Task: estimate the rMS-RPBEl result for NiCoVSi₃ (R3m, rhombohedral) (remark: doubtful: it includes the strain energy of another functional's geometry).
Answer: enthalpy of formation -0.40 eV per atom

Task: estimate the OFR2 result for Ni₂Rh₄Sc₂BC (P4/mmm, tetragonal) (2/2 SL) (remark: doubtful: it includes the strain energy of another functional's geometry).
Answer: enthalpy of formation -0.57 eV per atom

Task: estimate the PBEsol result for CdCN₂ (R3̄m, rhombohedral).
Answer: enthalpy of formation 0.06 eV per atom

Task: estimate the LDA result for CuAgP2N4 (P2221) (2 + 2 superlattice) (remark: doubtful: it includes the strain energy of another functional's geometry).
Answer: enthalpy of formation -0.49 eV per atom

Q: What does r2SCAN+rVV10 give for Mo₃Cr₃Ge₂ (R32, rhombohedral) (1/1 SL)?
A: The enthalpy of formation is -0.02 eV per atom.

Task: estimate the HSE06 result for Pd₂Zr₂Hf₂AgMg (P4mm, tetragonal) (1/1 SL) (remark: doubtful: it includes the strain energy of another functional's geometry).
Answer: enthalpy of formation -0.47 eV per atom

Q: What does r2SCAN+rVV10 give for WPtRhCo (Pma2) (2 + 2 superlattice) (remark: doubtful: it includes the strain energy of another functional's geometry)?
A: The enthalpy of formation is -0.15 eV per atom.

Q: What does SevenNet-0 (machine-learned potential) give for GaTi₂C (R3m, rhombohedral)?
A: The enthalpy of formation is -0.84 eV per atom.

Q: What does PBEsol give for Al₃Cu₂Sc (P6/mmm, hexagonal)?
A: The enthalpy of formation is -0.34 eV per atom.

Task: estimate the PET-OMat-S (machine-learned potential) result for MgCaRbCsSb₂ (Pm, monoclinic) (2/2 SL).
Answer: enthalpy of formation -0.69 eV per atom

Q: What does HSE06 give for RuFeBa₂O₆ (Fm3̄m, cubic)?
A: The enthalpy of formation is -2.04 eV per atom.

Task: estimate the PBEsol result for C15 NbCo2 (Fd-3m).
Answer: enthalpy of formation -0.20 eV per atom
As measured, NbCo2 (Fd-3m) has a formation enthalpy of -13.7 kcal/mol, or -0.198 eV/atom (298 K).

Task: estimate the LDA result for ordered Ba₀.₅Sr₀.₅O₄ (P2/m, monoclinic) (2/2 SL) (remark: doubtful: it includes the strain energy of another functional's geometry).
Answer: enthalpy of formation -1.41 eV per atom

Q: What does PBEsol give for full-Heusler Fe2TiGe (Fm-3m)?
A: The enthalpy of formation is -0.59 eV per atom.

Q: What does SevenNet-l3i5 (machine-learned potential) give for Mg2C (Fm-3m)?
A: The enthalpy of formation is 0.11 eV per atom.

Q: What does PBEsol+D3(BJ) give for ordered In₀.₇₅Ga₀.₂₅Te₀.₂₅Se₀.₂₅S₀.₅ (Pm, monoclinic) (1/1 SL) (remark: doubtful: it includes the strain energy of another functional's geometry)?
A: The enthalpy of formation is -0.52 eV per atom.

Q: What does r2SCAN give for CuNiLaNaAs₂ (P6̄m2, hexagonal) (2/2 SL)?
A: The enthalpy of formation is -0.75 eV per atom.

Q: What does PET-OMat-S (machine-learned potential) give for ordered Fe₂Rb₀.₅K₀.₅Se₂ (P4/nmm, tetragonal) (2/2 SL)?
A: The enthalpy of formation is -0.46 eV per atom.

Task: estimate the HSE06 result for ordered CaPb₂Te₁.₅Se₁.₅ (Pmmn, orthorhombic) (2/2 SL).
Answer: enthalpy of formation -1.00 eV per atom

Task: estimate the optB88-vdW result for Sn₂AuPdCu₂ (I4mm, tetragonal) (1/1 SL) (remark: doubtful: it includes the strain energy of another functional's geometry).
Answer: enthalpy of formation -0.17 eV per atom

Task: estimate the LDA result for AlGaTe2 (P4/mmm) (1 + 1 superlattice) (remark: doubtful: it includes the strain energy of another functional's geometry).
Answer: enthalpy of formation -0.25 eV per atom

Q: What does PET-OMAD-S (machine-learned potential) give for Zn₂AuPtLa (P4/nmm, tetragonal) (remark: doubtful: it relaxed to a cell whose proportions differ from the given one's by over 8%)?
A: The enthalpy of formation is -0.65 eV per atom.

Task: estimate the LDA result for CuMgAg₂Sc₄ (Amm2, orthorhombic) (1/1 SL) (remark: doubtful: it includes the strain energy of another functional's geometry).
Answer: enthalpy of formation -0.18 eV per atom

Task: estimate the PBEsol result for PtPdZrGe₂ (I4̄m2, tetragonal).
Answer: enthalpy of formation -0.61 eV per atom

Q: What does r2SCAN give for ordered HgGeSe₀.₅S₀.₅ (Pmm2, orthorhombic) (1/1 SL) (remark: doubtful: it relaxed to a cell whose proportions differ from the given one's by over 8%)?
A: The enthalpy of formation is -0.10 eV per atom.

Q: What does PBEsol give for RhSi (Pnma)?
A: The enthalpy of formation is -0.89 eV per atom.
In experiments on RhSi (P213), the formation enthalpy is -122.17 kJ/mol, or -0.63312 eV/atom.

Q: What does PBEsol give for RhIrTi (P2/m, monoclinic) (1/1 SL)?
A: The enthalpy of formation is -0.72 eV per atom.

Task: estimate the mBEEF result for Al₂PdNiTc₂Ti₂ (P4̄m2, tetragonal) (1/1 SL) (remark: doubtful: it includes the strain energy of another functional's geometry).
Answer: enthalpy of formation -0.73 eV per atom

Task: estimate the PBEsol result for β-V₂N.
Answer: enthalpy of formation -1.12 eV per atom
Experimentally, it has a formation enthalpy of -264.5 kJ/mol (298 K).

Task: estimate the r2SCAN result for ordered Cs₀.₅K₀.₅BaSb (P6̄m2, hexagonal) (2/2 SL).
Answer: enthalpy of formation -1.00 eV per atom

Q: What does PBEsol give for ordered ScHf₀.₅Ti₀.₅RuCo (P4mm, tetragonal) (1/1 SL)?
A: The enthalpy of formation is -0.53 eV per atom.

Task: estimate the r2SCAN result for VNbC₂ (Pmmm, orthorhombic) (3/3 SL).
Answer: enthalpy of formation -0.58 eV per atom